Zr3TaC2 in P-3m1 by r2SCAN+rVV10 (remark: doubtful: it includes the strain energy of another functional's geometry) → ΔHf -0.70 eV/atom
Si3GeC4 in Cm, Cm-type order, 33% pairs of dissimilar atoms by r²SCAN → energy relative to the Cm ordering with 42% unlike pairs -0.831 meV per atom
Ru6Al4SiGe in C2/m by TM → volume per atom 13.0 Å3/atom
Sc2CI2 in P-3m1, -1.5% biaxial strain in the (0001) plane, other dimensions held by HSE06+D3 → calculated energy gap 0.49 eV